Calculations on a surface Al atom (bonded to 4 Al, and to C of the adsorbate; 0.4 Å above the adsorbate-free surface's top heavy atom; one of 2 alike) beside the adsorbed product of the step Et* → CH2=CH2* + H* (earlier: Et is adsorbed alone) on bare Al(111) (coverage 0.91 per nm²) with r2SCAN on r2SCAN+rVV10 geometries (remark: the product may have lower forms) yield a net Bader charge of the aluminum atom in the ground state of 1.16 e and a net Bader charge of the core-ionized aluminum atom, core-hole charge included of -0.03 e.